| Crystal | Symmetry | Case | Theory | Result |
|---|---|---|---|---|
| Cu₃CdZn₂Te₆ | P3m1 | - | TASK | density of states within about 0.4 eV of the Fermi level 0.474 states/eV per atom |
| SnPb₅C₂ | I4̄ | - | SOGGA | density of states within about 0.4 eV of the Fermi level 0.306 states/eV per atom |
| Lu8Si5C | I-4 | - | DFT-LDA | density of states within about 0.4 eV of the Fermi level 0.398 states/eV per atom |
| Ba₂Br₅ | Ibam | -0.75% biaxial strain in the (001) plane | r2SCAN meta-GGA | density of states within about 0.4 eV of the Fermi level 0.220 states/eV per atom; energy relative to the unstrained cell 0.669 meV/atom; mean in-plane stress, positive in tension -0.440 GPa |
| Ti₃WZn₂ | P4/mmm | - | HSE12s | density of states within about 0.4 eV of the Fermi level 0.642 states/eV per atom |
| Y5Zn | P4/mmm | - | optB88-vdW | density of states within about 0.4 eV of the Fermi level 1.436 states/eV per atom |
| ordered Ba₀.₅Ca₀.₅Sr₂InO | I4/mmm | - | r2SCAN meta-GGA | density of states within about 0.4 eV of the Fermi level 0.604 states/eV per atom; highest zone-centre vibration of the computed cell 302.7 cm⁻¹ |
| NaAg2PoF | P4/mmm | - | WC | density of states within about 0.4 eV of the Fermi level 0.147 states/eV per atom |
| Pt₃Ag | C2/m | - | DFT-LDA | density of states within about 0.4 eV of the Fermi level 1.136 states/eV per atom |
| LaCuZn₂Ge | Fmm2 | - | DFT (PBEsol) | density of states within about 0.4 eV of the Fermi level 0.399 states/eV per atom; highest zone-centre vibration of the computed cell 240.7 cm⁻¹ |
| ordered Zn₀.₅Cd₀.₅Ge₀.₅Si₀.₅As₂ | I4̄ | - | DFT (PBEsol) | density of states within about 0.4 eV of the Fermi level 0.156 states/eV per atom; shear modulus (Hill average) 31.37 GPa; Young's modulus (Hill average) 81.30 GPa; highest zone-centre vibration of the computed cell 380.5 cm⁻¹; energy of mixing from Zn2GeSiAs4 and Cd2GeSiAs4 in the I-42m structure 5.323 meV/atom; Poisson's ratio (Hill average) 0.296 |
| TiS2 | Cm | - | rVV10 | density of states within about 0.4 eV of the Fermi level 0.645 states/eV per atom; highest zone-centre vibration of the computed cell 383.1 cm⁻¹ |
| LaRhGa3 | Fmm2 | - | DFT (PBEsol) | density of states within about 0.4 eV of the Fermi level 0.581 states/eV per atom; highest zone-centre vibration of the computed cell 253.1 cm⁻¹ |
| ZrTiVO | Immm | - | DFT-LDA | density of states within about 0.4 eV of the Fermi level 0.829 states/eV per atom |
| Sc₂NbVSi₂ | P4̄m2 | - | optB88-vdW | density of states within about 0.4 eV of the Fermi level 0.818 states/eV per atom; spin polarisation near the Fermi level 1.08 % |
| ordered ZrNbAl₀.₅Ga₀.₅ | Cmcm | - | r2SCAN+SOC | density of states within about 0.4 eV of the Fermi level 0.764 states/eV per atom |
| Fe6AlGaSi4 | I4/mmm | +1.5% uniaxial strain along [001] | r2SCAN meta-GGA | density of states within about 0.4 eV of the Fermi level 0.575 states/eV per atom; energy relative to the unstrained cell 2.424 meV/atom; uniaxial stress, positive in tension 4.856 GPa |
| Sc₂FeRu | P4/mmm | - | MS0 | density of states within about 0.4 eV of the Fermi level 0.607 states/eV per atom; spin polarisation near the Fermi level -13.88 %; largest spin moment on one atom 1.040 μB |
| CuNiO₂ | C2/m | - | PBEsol+SOC | density of states within about 0.4 eV of the Fermi level 0.406 states/eV per atom; largest spin moment on one atom 1.069 μB; largest orbital moment on one atom, in size 0.088 μB |
| W₂ZnO₄ | Fd3̄m | -1.5% biaxial strain in the (111) plane | r2SCAN meta-GGA | density of states within about 0.4 eV of the Fermi level 0.395 states/eV per atom; energy relative to the unstrained cell 1.096 meV/atom; mean in-plane stress, positive in tension -0.877 GPa |
| Nb₂TiAlC₂ | P6₃mc | - | DFT (PBEsol) | density of states within about 0.4 eV of the Fermi level 0.318 states/eV per atom; shear modulus (Hill average) 142.6 GPa; Young's modulus (Hill average) 342.9 GPa; elastic constant C11 392.6 GPa; elastic constant C12 88.56 GPa; elastic constant C13 112.0 GPa |
| ordered Ge₀.₅Si₅.₅C | R3m | -2.4% uniaxial strain along [0001], other dimensions held | r2SCAN+rVV10 | density of states within about 0.4 eV of the Fermi level 0.079 states/eV per atom; energy relative to the unstrained cell 8.559 meV/atom; uniaxial stress, positive in tension -6.686 GPa |
| ScAg₄ | I4/m | - | HSE06 hybrid DFT | density of states within about 0.4 eV of the Fermi level 0.292 states/eV per atom; highest zone-centre vibration of the computed cell 207.8 cm⁻¹ |
| ZnIr₂Sn₂ | C2/m | - | optPBE-vdW | density of states within about 0.4 eV of the Fermi level 0.465 states/eV per atom |